Calculated properties

* ordered Cd0.75Zn0.25O [P1]: DFT (PBE) (remark: doubtful: the cells may differ in a second way, such as a distortion that only some of them made, so their differences needn't come from the stated change) density ρ 7.388 g cm⁻³, ⟨dNN⟩ 2.153 Å, lattice parameter a 5.767 Å, b-axis length 6.601 Å, c lattice constant 6.678 Å